Simulation summary

AK13 predicts that CdZn<sub>3</sub>Te<sub>4</sub> (space group P-4m2, #115) has a calculated largest energy gap near the Fermi level of 2.083 eV and a calculated E<sub>gap</sub> (HOMO-LUMO) of 2.083 eV.
TM gives a (100) slab of MgLaCu<sub>2</sub>Al (space group I-4m2, #119) (8.3 Å film) (remark: doubtful) a DOS within ~0.2 eV of E<sub>F</sub> of 0.874 states/eV per atom.